DFT results

Cu7Ir (P4/mmm), neutral Cu vacancy defect (VCu) (site 2 of 4), Cu-rich environment, 32 atoms per supercell by r2SCAN → defect formation enthalpy ΔHf 1.2 eV
Ga4CoRuSc3 (P3), neutral Sc vacancy defect (VSc), 27 atoms per supercell, pure elements as reference by r2SCAN+rVV10 → defect formation enthalpy ΔHf 3.4 eV
Ga3AlP3As (Pmm2), neutral Ga vacancy (site 3 of 3), 32-atom cell, from the pure elements by PBEsol (remark: doubtful) → defect formation enthalpy ΔHf 3.9 eV
CoTl3Cl5 (I4/mcm), neutral Tl vacancy defect (VTl) (10-fold site), 36 atoms per supercell, pure elements as reference by PBEsol (remark: doubtful: it relaxed to a cell whose proportions differ from the given one's by over 8%) → defect formation enthalpy ΔHf 1.5 eV
ordered Ge0.9Si0.1 (I-4), neutral H at an interstitial site (H_i), Si-rich environment, 40 atoms per supercell by HSE06 (remark: doubtful: it includes the strain energy of another functional's geometry) → defect formation enthalpy ΔHf 1.9 eV
BaScP2O8 (P-3m1), neutral P vacancy, 36-atom cell, from the pure elements by TM (remark: doubtful: it includes the strain energy of another functional's geometry) → defect formation enthalpy ΔHf 13.9 eV
LaN2 (I4/mmm), neutral interstitial La (La_i), La-rich environment, 24 atoms per supercell by HSE06 (remark: doubtful: it includes the strain energy of another functional's geometry) → defect formation enthalpy ΔHf 4.4 eV
Zn3Ag9La (P-1), neutral Zn on the Ag site (ZnAg) (14-fold site), 26 atoms per supercell, pure elements as reference by HSE06 (remark: doubtful: it includes the strain energy of another functional's geometry) → defect formation enthalpy ΔHf 0.0 eV